Computed values

At the r2SCAN level, MgRh6Y5 (Immm) shows an atomic volume of 19.1 Å³ per atom. At the r²SCAN+rVV10 level, K3La2ScSe6 (C2/m) shows an atomic volume of 29.8 Å³ per atom.